- gaseous Rh(OOH)F5: ωB97M-V//ωB97X-D3(BJ) (remark: spin-contaminated; a ground state's spin is unsure; a species has a lower, rearranged form) lowest-energy spin multiplicity 2
- aqueous conversion of [Cu(C8H4O4)(H2O)5] (octahedral, doublet, ligand bound by 1 carboxyl O) to [Cu(C8H4O4)(H2O)2] (square planar, doublet, ligand bound by 2 carboxyl O), balanced by liquid water; ligand, in any protonation state: phthalate: ωB97M-V/SMD//B3LYP-D4 with no outer waters (remark: not checked against measurements) standard-state Gibbs free energy change (25 °C) -4.3 kJ/mol